TM gives GeAs2S2Te2 (Pmm2) (on the lattice of GeSb2S2Te2) a density of states within about 0.4 eV of the Fermi level of 0.295 states/eV per atom. HSE06 gives Mn2Ru5RhGa4 (Cm, monoclinic) (remark: not the ground state) a density of states within about 0.4 eV of the Fermi level of 0.353 states/eV per atom, a spin polarisation near the Fermi level of 32.70 % and a largest spin moment on one atom of 3.817 μB. LDA gives VNiSi (Pnma, orthorhombic) ((010) in-plane biaxial strain of -3%) a density of states within about 0.4 eV of the Fermi level of 0.835 states/eV per atom. r2SCAN gives Ta3Co4Ge4 (Immm, orthorhombic) a density of states within about 0.4 eV of the Fermi level of 0.527 states/eV per atom, a shear modulus (Hill average) of 105.4 GPa, a Young's modulus (Hill average) of 272.6 GPa, a Poisson's ratio (Hill average) of 0.293, a longitudinal speed of sound in a polycrystal of 5.518 km/s and a transverse speed of sound in a polycrystal of 2.985 km/s.